{"formula": "InGa5P6", "sg": "R3", "case": "Si substituting for In, 1 in 4", "xc": "SOGGA", "remark": "doubtful: it includes the strain energy of another functional's geometry", "substitution energy E_sub [eV]": 0.7}
{"formula": "Sr3Mg2", "sg": "P4/mbm, no. 127", "case": "Ba(Sr) center (4-fold site), 1 out of 18", "xc": "r2SCAN+SOC", "remark": "doubtful: it includes the strain energy of another functional's geometry", "substitution energy E_sub [eV]": 0.0}